{"formula": "YCo2Ni2Sn", "sg": "Cmmm", "xc": "r2SCAN+rVV10", "enthalpy of formation [eV atom⁻¹]": -0.22}
{"formula": "tetragonal Mg3YCu4", "sg": "#123", "xc": "r²SCAN", "enthalpy of formation [eV atom⁻¹]": -0.07}
{"formula": "tetragonal TiNbSi2As2", "sg": "#99", "xc": "MS1", "enthalpy of formation [eV atom⁻¹]": -0.59}
{"formula": "cubic Pd4SnBi", "sg": "#216", "xc": "HSE06", "enthalpy of formation [eV atom⁻¹]": -0.22}
{"formula": "MgZn2F6", "sg": "P-31m", "xc": "r2SCAN+rVV10", "enthalpy of formation [eV atom⁻¹]": -3.01}
{"formula": "monoclinic LuAgSe2", "sg": "#10", "xc": "LDA", "remark": "doubtful: it includes the strain energy of another functional's geometry", "enthalpy of formation [eV atom⁻¹]": -1.09}
{"formula": "cubic LiYPdGe", "sg": "#216", "xc": "r²SCAN", "enthalpy of formation [eV atom⁻¹]": -0.79}
{"formula": "rhombohedral SrCuGe2", "sg": "#166", "xc": "HSE06", "remark": "doubtful: it includes the strain energy of another functional's geometry", "enthalpy of formation [eV atom⁻¹]": -0.32}
{"formula": "rhombohedral Sr4SnS5", "sg": "#166", "xc": "HSE06", "enthalpy of formation [eV atom⁻¹]": -1.92}
{"formula": "rhombohedral NaK4NBr2", "sg": "#166", "xc": "PBEsol", "enthalpy of formation [eV atom⁻¹]": -0.63}
{"formula": "BaZn4La", "sg": "F-43m", "xc": "LAK", "enthalpy of formation [eV atom⁻¹]": -0.19}
{"formula": "monoclinic Ga3BN4", "sg": "#8", "xc": "PET-OMAD-S (machine-learned potential)", "enthalpy of formation [eV atom⁻¹]": -0.56}
{"formula": "cubic BaLu2S4", "sg": "#227", "xc": "HSE06", "enthalpy of formation [eV atom⁻¹]": -2.21}
{"formula": "orthorhombic Y4GaN5", "sg": "#71", "xc": "SevenNet-0 (machine-learned potential)", "enthalpy of formation [eV atom⁻¹]": -1.35}
{"formula": "cubic W2Rh", "sg": "#227", "xc": "SevenNet-l3i5 (machine-learned potential)", "enthalpy of formation [eV atom⁻¹]": 0.33}
{"formula": "monoclinic ZrMo2S8", "sg": "#12", "xc": "rVV10", "enthalpy of formation [eV atom⁻¹]": -0.68}
{"formula": "orthorhombic BaAg2InSn", "sg": "#44", "xc": "PET-OMat-S (machine-learned potential)", "enthalpy of formation [eV atom⁻¹]": -0.33}
{"formula": "LiRuF6", "sg": "P312", "xc": "MS2", "remark": "doubtful: it includes the strain energy of another functional's geometry", "enthalpy of formation [eV atom⁻¹]": -2.03}
{"formula": "ZnHfN2", "sg": "R-3m", "xc": "SevenNet-l3i5 (machine-learned potential)", "enthalpy of formation [eV atom⁻¹]": -0.94}
{"formula": "monoclinic Ba3SrGe2Se8", "sg": "#6", "xc": "r²SCAN", "enthalpy of formation [eV atom⁻¹]": -1.57}
{"formula": "cubic CdSc3O", "sg": "#221", "xc": "HSE06", "enthalpy of formation [eV atom⁻¹]": -1.45}
{"formula": "FePSe", "sg": "Pmn21", "xc": "PBEsol", "enthalpy of formation [eV atom⁻¹]": -0.49}
{"formula": "rhombohedral AlSe", "sg": "#160", "xc": "rev-vdW-DF2", "enthalpy of formation [eV atom⁻¹]": -0.74}
{"formula": "hexagonal Zr3C2S", "sg": "#194", "xc": "LDA", "remark": "doubtful: it includes the strain energy of another functional's geometry", "enthalpy of formation [eV atom⁻¹]": -1.36}